Computed values

When hexagonal LuAuO2 (P6_3/mmc) is calculated with r2SCAN meta-GGA, the effective mass of electrons is 0.64 m₀.
When CaCd2As2 (P-3m1) is calculated with r2SCAN+rVV10, the effective mass of electrons is 0.10 m₀.
When hexagonal Sr2Mn2CuAs3 (P6_3/mmc) is calculated with r2SCAN meta-GGA, the effective mass of electrons is 1.08 m₀.
When K2ZrO3 (Cmcm) is calculated with r2SCAN meta-GGA, the effective mass of electrons is 0.54 m₀.
When orthorhombic CrAsS (Pmn2_1) is calculated with r2SCAN+rVV10, the effective mass of electrons is 0.83 m₀.
When BaCdTe2 (Pnma) is calculated with r2SCAN meta-GGA, the effective mass of electrons is 0.29 m₀.
We ran r2SCAN meta-GGA on rock-salt cadmium(II) sulfide (Fm-3m) and found that its effective mass of electrons is 0.23 m₀. In the lab, CdS (wurtzite, zincblende) shows an electron mass of 0.21 m_e (300 K).
When monoclinic Na4BiGaO6 (C2) is calculated with r2SCAN meta-GGA, the effective mass of electrons is 0.42 m₀.
We ran r2SCAN meta-GGA on orthorhombic Cu2ZrSeS2 (Pmma) and found that its effective mass of electrons is 0.46 m₀.
We ran r2SCAN meta-GGA on monoclinic bismuth orthotantalate (C2/c) and found that its effective mass of electrons is 1.44 m₀.
When monoclinic ThTeO5 (C2/c) is calculated with r2SCAN meta-GGA, the effective mass of electrons is 0.52 m₀.
When AgGaTe2 (I-42d) is calculated with r2SCAN+rVV10, the effective mass of electrons is 0.09 m₀.